| Crystal | System | Theory | Surface formation energy [J/m2] |
|---|---|---|---|
| huanzalaite (MgWO4) | (001) surface, 9.9 Å thin film | DFT-PBEsol | 1.2 |